Calculated properties

We ran r2SCAN+rVV10 on one Ar atom in amorphous SiO2 of ordinary density, built by bond switching (remark: this method missed its lab check on average over such films; the glass is a bond-switching model) and found that its median percolation barrier for permeation through 5 glass cells, each measured from the free gas is 0.93 eV, its ZPE-corrected permeation barrier (highest point on the lowest-barrier path through the glass, relative to the free gas, median of 5 cells) is 0.95 eV, its median migration energy Em of 5 model cells (deepest site to the peak of the lowest-barrier path across the glass) is 1.13 eV and its E_diff incl. ZPE (top of easiest path through the glass vs. lowest site, median of 5 cells) is 1.14 eV.